Computed values

Q: What does r²SCAN give for SnLi₄P₆O₁₈ (P1)?
A: The E above hull is 34 meV atom⁻¹, the cohesive energy (E_coh) is 5.12 eV per atom, the density is 3.03 g/cm³ and the formation energy per atom including spin-orbit coupling is -2.323 eV per atom.